Computed values

monoclinic Cu$_4$Al$_3$ (space group C2/m) by r2SCAN meta-GGA → min. NN distance for Cu 2.502 Å